HfTiMnPd (P4mm) / MACE-MPA-0 (machine-learned potential) (remark: without LO-TO splitting) / maximum zone-center phonon frequency (no LO-TO splitting) 247 1/cm